Computed values

compound & space group & case & method & remark & result \\
\hline
gas-phase protolysis MoH2Cp2 + H2O2 → MoH(OOH)Cp2 + H2 & - & - & ωB97X-D3(BJ) & - & ΔS of reaction at 1 bar and 298 K -44.7 J/(mol K); ZPE correction to ΔH$_{rxn}$ -17.8 kJ/mol \\
rutile GeO2 & P42/mnm & W on Ge's site, charge +1, spin 1/2, about D2h symmetry, nucleus: Ge with 6 O at 1.85 to 1.92 Å, 2.95 Å from the atom with the most spin, mean of 2 alike & PBEsol on HSE06 geometries & - & net spin within the atom's Voronoi cell 0.028 electrons \\
vapor-phase conversion of ZrF$_4$ and TiCl$_4$ into ZrClF$_3$ and TiCl$_3$F by exchange of ligands & - & - & collision-limit rate theory on ωB97M-V//ωB97X-D3(BJ) & not checked against measurements; no saddle was found, and the real rate may be far lower & base-10 logarithm of an upper limit to the limiting high-pressure rate constant k$_∞$ in cm³ molecule⁻¹ s⁻¹ at 100 °C -9.6; base-10 logarithm of an upper limit to the limiting high-pressure rate constant k$_∞$ in cm³ molecule⁻¹ s⁻¹ at 200 °C -9.6; base-10 logarithm of an upper limit to the limiting high-pressure rate constant k$_∞$ in cm³ molecule⁻¹ s⁻¹ at 300 °C -9.5; base-10 logarithm of an upper limit to the limiting high-pressure rate constant k$_∞$ in cm³ molecule⁻¹ s⁻¹ at 400 °C -9.5 \\
ZnSe & - & V$_\text{Se}$, charge 0, atom: Zn with 3 Se at 2.38 Å, 3.0 Å from the defect & r2SCAN ΔSCF & such values missed their lab check, which had only other elements & ΔE$_B$(Zn 2p) relative to the perfect crystal 0.57 eV; initial-state Zn 2p binding-energy shift with respect to the pristine crystal 0.55 eV; ΔE$_B$(Zn 2p) due to final-state effects (vs. the pristine host) 0.02 eV \\
β-Si3N4 & P63/m & C on N's site next to Mg on Si's site, in its lowest form at each charge & DFT-HSE06 & the supercell may bias an open shell's anisotropy; not checked against measurements & CTL (0/-1) referenced to the valence band edge, cell volume changed hydrostatically by -1.5% 1.595 eV; CTL (0/-1) referenced to the valence band edge, cell volume changed hydrostatically by +1.5% 1.589 eV; ε(0/-1) − E$_{VBM}$ at -2% biaxial (001) strain 1.610 eV; ε(0/-1) − E$_{VBM}$ at +2% biaxial (001) strain 1.603 eV; ε(0/-1) − E$_{VBM}$ for the lowest-energy orientation under [100] uniaxial stress at -1% strain 1.607 eV; ε(0/-1) − E$_{VBM}$ for the lowest-energy orientation under [100] uniaxial stress at +1% strain 1.598 eV \\
elementary step BHF$_2$* + * → BHF* + F* on Pt(111) & - & - & rev-vdW-DF2 & not checked against measurements & reaction energy for separately adsorbed reactants and products 1.25 eV \\
Hf$_2$Si$_2$O$_5$N$_2$ in the amorphous state & - & reaction Si-N + HBr → Si-Br + H-N of one molecule with one Si-N bond, at one 1.75 Å bond picked for a low transition state and as typical, with the attacked Si bonded to 2 O and 2 N, and the leaving N to 3 Si at angles of 110° and 120° to the bond & r2SCAN+rVV10 & this method missed its lab check on reaction energies; a learned potential made the glass; other bonds change too; the search is unsure in glasses with a metal; the attacked bond doesn't fully break & net reaction energy E$_{rxn}$ (reference: molecule in vacuum and empty glass matrix, negative values favorable) 0.91 eV \\
N-for-O substitution in amorphous Ga-Zn oxide with 5 Ga to every 1 Zn & - & charge +1, as N bonded to an O, with O bonded to Ga at 1.92 Å, Ga at 1.99 Å, and N bonded to Ga at 1.95 Å, Ga at 1.98 Å, Ga at 2.18 Å & DFT-r2SCAN & a learned potential made the glass & oxygen–nitrogen bond length 1.528 angstrom; highest harmonic LVM wavenumber of the defect in a rigid host 778 cm-1; atoms-in-molecules (AIM) charge on that oxygen atom -0.94 e; atoms-in-molecules (AIM) charge on that nitrogen atom -0.90 e \\
reaction Ti(N(CH3)2)2(NH2)Cl* + H* → Ti(N(CH3)2)2(NH2)* + HCl* on N/Ti-terminated TiN(100) & - & - & RPBE//rev-vdW-DF2 & the saddle is only one stage's, and another may be higher; freeing the products takes more than this barrier; DFT didn't follow the whole path; a reactant or product has no intact minimum & activation energy relative to the separately adsorbed reactants 2.33 eV \\
uncoated beta-Ga$_2$O$_3$(010) & - & ordered monolayer of the phosphonic acid C18H39O3P (R-PO(OH)2 → RPO3H* + H*, R = octadecyl, H* on a surface anion), grafting density 2.91 molecules/nm², 2 per simulation cell & BEEF-vdW on rev-vdW-DF2 geometries & this kind of calculation missed its lab check; such changes were mostly too negative; protons moved, so the layer isn't quite the equation's product; includes a rearrangement of the surface & surface-dipole contribution to the work function change on coating (vacuum-level step, no band bending) -0.97 eV \\
Sc$_2$O$_3$ in the amorphous state & - & one Ar atom, guest in the most stable position of one cell, its centre 2.06 Å from the nearest atom of the empty glass, nearest guest–host pair Ar–O at 2.53 Å & r2SCAN on r2SCAN+rVV10 geometries & not checked against measurements; a learned potential made the glass; bonds of the glass change & insertion energy (from the gas phase, negative when bound) 2.63 eV \\
bilayer of BiTeBr (Te-Bi-Br from the bottom) on BiTeBr (Br-Bi-Te from the bottom) in AcB CaB stacking & - & bottom-up stacking notation, uppercase anions & rev-vdW-DF2 & not checked against measurements; sensitive to the choice of valence shells & interlayer distance between facing atomic planes 3.125 angstrom \\
c-SrTiO$_3$:Cl (Pm-3m) with Cl_O on 4.17% of O sites, 2.1×10²¹ cm⁻³ & - & periodic dopants in charge state q = 0, undoped lattice parameters from r2SCAN & DFT-r2SCAN & not checked against measurements; forms that distort the whole host were lower & SOC correction to E$_F$ − E$_C$ in a rigid-band model of the pristine host at equal electron density 0.010 eV \\
CHCCCHCO adsorbate on Rh(100) & - & - & optB88-vdW//rev-vdW-DF2 & the same calculation in rev-vdW-DF2 missed its lab check & ΔE$_{form}$ with CH$_4$, H$_2$O and H$_2$ gases as the energy reference 5.40 eV \\
Hf adatom on Ag(100) & - & - & transition-state theory on RPBE with r2SCAN+rVV10's prefactor & the same calculation in r2SCAN+rVV10 missed its lab check on barriers; the prefactor is assumed, and may be tenfold off; only a scale, as the barrier is under 3 kT & surface exchange rate per path for the adatom at 400 °C 1.6e+11 s⁻¹ \\
amorphous In-Ga oxide (In:Ga = 2:1) & - & O atom (bonded to 1 In and 2 Ga; 3.16 Å from the defect) at an O vacancy (charge +2; the missing O was bonded to 2 In and 1 Ga; nearest metals Ga at 2.1 Å, In at 2.3 Å, In at 2.4 Å, In at 3.4 Å and In at 3.6 Å) & DFT-r2SCAN & not checked against measurements; a learned potential made the glass; without the cell's charged background, about 0.2 eV higher per unit of positive charge; with the core hole its sign may differ & O 1s BE shift (initial state only) vs. mean O BE of the defect-free film 0.53 eV; initial-state ΔBE(O 1s) vs. the same atom without the defect 0.10 eV \\